Computed values

With MACE-MPA-0 (machine-learned potential), we obtain for Sb replacing Si in tetragonal Rh<sub>4</sub>YSi<sub>2</sub> (No. 136) (substitution level 1/8) a substitution energy E<sub>sub</sub> of 1.18 eV. Calculations on Ga substituting for Zn in Sr2ZnO3 (C2/c) (1 in 4) with r²SCAN+D3(BJ) yield a substitution energy E<sub>sub</sub> of 0.82 eV. Calculations on P replacing N (next to 6 Sc) in cubic Sc<sub>3</sub>ZrN<sub>4</sub> (No. 221) (substitution level 1/16) with r2SCAN yield a substitution energy E<sub>sub</sub> of 3.29 eV. Calculations on Fe replacing Pt in tetragonal PtBaGe<sub>3</sub> (No. 107) (substitution level 1/5) with HSE06 yield a substitution energy E<sub>sub</sub> of 3.72 eV. With PBEsol, we obtain for Se replacing As in trigonal ThLi<sub>2</sub>As<sub>2</sub> (No. 164) (substitution level 1/18) (remark: doubtful) a substitution energy E<sub>sub</sub> of -0.86 eV. With PBEsol, we obtain for Pb replacing Ag in rhombohedral AuAg<sub>3</sub>Se<sub>2</sub> (No. 155) (substitution level 1/12) a substitution energy E<sub>sub</sub> of 0.26 eV. With MS1, we obtain for Al replacing Si (9-fold site) in orthorhombic Zr<sub>5</sub>Si<sub>3</sub> (No. 69) (substitution level 1/12) (remark: doubtful: it includes the strain energy of another functional's geometry) a substitution energy E<sub>sub</sub> of 1.21 eV. Calculations on Se substituting for As in Ga2AlPAs2 (Cm) (1 in 10) with r2SCAN yield a substitution energy E<sub>sub</sub> of 0.76 eV.